Computed values

| formula | system | functional | remark | result |
|---|---|---|---|---|
| Si–N bond cleavage in Si(OH)3-NH2 (a silicon nitride cluster model) by OH⁻ with N(CH3)4⁺ in aqueous solution | microsolvated by 3 additional H2O, c(preassociated etchant) = 1 mol/L, competing associative path, not the lowest path found | ωB97M-V/SMD//B3LYP-D4 | this method missed its lab check; ωB97M-V's Si-N barriers are far below those from measured etch rates | overall free-energy barrier ΔG‡ (25 °C, largest climb from the reactants or any earlier minimum) 60.5 kJ mol⁻¹ |
| the aqueous cleavage of the Si-O bond of SiF3-OSiF3 (a cluster model of SiO2) by HF | 3 further explicit waters, etchant at 1 mol/L, an alternative to the lowest path found, associative path | ωB97M-V/C-PCM//B3LYP-D4 | this method missed its lab check; rough, as a constrained structure stands in for a saddle | overall free-energy barrier ΔG‡ (25 °C, largest climb from the reactants or any earlier minimum) 30.4 kJ mol⁻¹ |
| H2F3⁻-mediated Si–O bond scission in the SiO2 model cluster Si(OH)3-OSiH3 in water | with 3 extra explicit water molecules and 1 M etchant, via an associative route | LC-ωPBE-D3(BJ)/SMD//B3LYP-D4 | this method missed its lab check | overall free-energy barrier ΔG‡ (25 °C, largest climb from the reactants or any earlier minimum) 55.8 kJ mol⁻¹; log₁₀(k_TST/s⁻¹) per bond (25 °C, [etchant] = 1 M) 3.0 |
| HF2⁻-mediated Si–N bond scission in the SiCN model cluster Si(NH2)3-NHCH3 in water | with 3 extra explicit water molecules and 1 M etchant, via an associative route | PBE0-D3(BJ)/SMD//B3LYP-D4 | this method missed its lab check; ωB97M-V's Si-N barriers are far below those from measured etch rates | overall free-energy barrier ΔG‡ (25 °C, largest climb from the reactants or any earlier minimum) 31.0 kJ mol⁻¹; log₁₀(k_TST/s⁻¹) per bond (25 °C, [etchant] = 1 M) 7.4 |
| oxidation of the Si-Si bond in the silicon cluster model SiH2(SiH3)-SiH3 by aqueous H2O2/NH3 | stepwise oxidation by 1 molar preassociated etchant with 3 added explicit waters | DLPNO-CCSD(T)/CBS//B3LYP-D4 plus ωB97M-V/SMD solvation | this method missed its lab check | overall free-energy barrier ΔG‡ (25 °C, largest climb from the reactants or any earlier minimum) 85.4 kJ mol⁻¹; log10 k (Eyring, per bond, k in s⁻¹, 25 °C, 1 M preassociated etchant) -2.2 |
| aqueous Ti-O scission with H3PO4 as the etching species (Ti(OH)3-OTi(OH)3 cluster for TiO2) | +3 explicit H₂O, c(etchant) = 1 mol/L, metal first coordinates the entering group, alternative to the most favorable path found | r2SCAN-D4/SMD//B3LYP-D4 | this method missed its lab check; the metal has fewer neighbors than in many solids, so may react far more easily than its film; the metal may hold too few waters; ωB97M-V's barriers on metals are below measured ones; forms with a further bridge, which can be much lower, were left out | overall free-energy barrier ΔG‡ (25 °C, largest climb from the reactants or any earlier minimum) 48.6 kJ mol⁻¹ |
| aqueous reaction Si(NH2)2(OH)-N(SiH3)2 + HF2⁻ (Si–N scission, SiN_x cluster model) | with 3 extra explicit water molecules and 1 M etchant, via an associative route | r2SCAN-D4/SMD//B3LYP-D4 | this method missed its lab check; probably overstates the barrier, as another protonated group would leave first; ωB97M-V's Si-N barriers are far below those from measured etch rates | overall free-energy barrier ΔG‡ (25 °C, largest climb from the reactants or any earlier minimum) 54.8 kJ mol⁻¹; log₁₀(k_TST/s⁻¹) per bond (25 °C, [etchant] = 1 M) 3.2 |
| aqueous reaction of water with the SiGe model cluster GeH2(SiH3)-SiH3 that breaks the Ge–Si bond | 3 additional explicit water molecules, pure water, direct pathway without an adduct | LC-ωPBE-D3(BJ)/SMD//B3LYP-D4 | this method missed its lab check; ωB97M-V's barriers for Ge and SiGe are far above those from measured etch rates | overall free-energy barrier ΔG‡ (25 °C, largest climb from the reactants or any earlier minimum) 207.0 kJ mol⁻¹; lg(k/s⁻¹) per bond from Eyring theory in pure H2O at 25 °C -23.5 |
| the aqueous cleavage of the Si-O bond of Si(OH)F2-OSiH3 (a cluster model of SiO2) by water (helped by H2PO4⁻) | 3 further explicit waters, etchant at 1 mol/L, associative path | ωB97M-V/C-PCM//B3LYP-D4 | this method missed its lab check | overall free-energy barrier ΔG‡ (25 °C, largest climb from the reactants or any earlier minimum) 36.4 kJ mol⁻¹; log₁₀(k_TST/s⁻¹) per bond (25 °C, [etchant] = 1 M) 6.4 |
| F⁻ attack on a Sn(OH)3-OSn(OH)3 cluster representing SnO2 with Sn–O bond rupture in aqueous medium | +3 explicit H₂O, c(etchant) = 1 mol/L, metal first coordinates the entering group, alternative to the most favorable path found | ωB97M-V/SMD//B3LYP-D4 | this method missed its lab check; the metal has fewer neighbors than in many solids, so may react far more easily than its film; the metal may hold too few waters; ωB97M-V's barriers on metals are below measured ones; forms with a further bridge, which can be much lower, were left out | overall free-energy barrier ΔG‡ (25 °C, largest climb from the reactants or any earlier minimum) 50.3 kJ mol⁻¹ |
| reaction of aqueous NH2O⁻ with Si(OSiH3)3-H (a cluster model of the native oxide on silicon) that breaks the Si-H bond | with 3 extra explicit water molecules and 1 M etchant, via an associative route | ωB97M-V/SMD//B3LYP-D4 | this method missed its lab check | overall free-energy barrier ΔG‡ (25 °C, largest climb from the reactants or any earlier minimum) 55.2 kJ mol⁻¹; log₁₀(k_TST/s⁻¹) per bond (25 °C, [etchant] = 1 M) 3.1; log_10 of the per-bond second-order Eyring rate constant (M⁻¹ s⁻¹) at 25 °C in the dilute limit 5.6 |
| aqueous Si-Ge oxidation by CH3CO3H (SiGe cluster model: SiH2(OH)-Ge(GeH3)3) | 3 additional explicit water molecules, 1 M etchant, stepwise oxidation | ωB97M-V/SMD//B3LYP-D4 | this method missed its lab check; ωB97M-V's barriers for Ge and SiGe are far above those from measured etch rates | overall free-energy barrier ΔG‡ (25 °C, largest climb from the reactants or any earlier minimum) 73.6 kJ mol⁻¹; log₁₀(k_TST/s⁻¹) per bond (25 °C, [etchant] = 1 M) -0.1; log_10 of the per-bond second-order Eyring rate constant (M⁻¹ s⁻¹) at 25 °C in the dilute limit -0.1 |
| aqueous Y-O scission with H3PO4 as the etching species (Y(OH)F(H2O)-OY(OH)2(H2O) cluster for Y2O3) | +3 explicit H₂O, c(etchant) = 1 mol/L, metal first coordinates the entering group, alternative to the most favorable path found | ωB97M-V/C-PCM//B3LYP-D4 | this method missed its lab check; rough, as a constrained structure stands in for a saddle; the metal has fewer neighbors than in many solids, so may react far more easily than its film; the metal may hold too few waters; ωB97M-V's barriers on metals are below measured ones; forms with a further bridge, which can be much lower, were left out | overall free-energy barrier ΔG‡ (25 °C, largest climb from the reactants or any earlier minimum) 29.0 kJ mol⁻¹ |
| aqueous wet-etch step in which HF breaks the Ge-H bond of Ge(GeH3)2(OH)-H (a cluster model for germanium) | adduct-free direct pathway, 1 M etchant, 3 added explicit waters | ωB97M-V/SMD//B3LYP-D4 | this method missed its lab check; ωB97M-V's barriers for Ge and SiGe are far above those from measured etch rates | overall free-energy barrier ΔG‡ (25 °C, largest climb from the reactants or any earlier minimum) 125.9 kJ mol⁻¹; log₁₀(k_TST/s⁻¹) per bond (25 °C, [etchant] = 1 M) -9.3; log_10 of the per-bond second-order Eyring rate constant (M⁻¹ s⁻¹) at 25 °C in the dilute limit -9.3 |
| the aqueous cleavage of the Si-O bond of Si(OSiH3)2Cl-OSiH3 (a cluster model of SiO2) by acid hydrolysis with H3O⁺ | 3 further explicit waters, etchant at 1 mol/L, a second alternative to the lowest path found, associative path | ωB97M-V/C-PCM//B3LYP-D4 | this method missed its lab check; probably too high, as the hydronium must stay beside the bond | overall free-energy barrier ΔG‡ (25 °C, largest climb from the reactants or any earlier minimum) 133.5 kJ mol⁻¹ |
| the aqueous cleavage of the Si-F bond of Si(OSiH3)3-F (a cluster model of fluorinated SiO2) by HO2⁻ (keeping its O-O bond) | 3 further explicit waters, etchant at 1 mol/L, associative path | ωB97M-V/C-PCM//B3LYP-D4 | this method missed its lab check | overall free-energy barrier ΔG‡ (25 °C, largest climb from the reactants or any earlier minimum) 33.3 kJ mol⁻¹; log₁₀(k_TST/s⁻¹) per bond (25 °C, [etchant] = 1 M) 7.0 |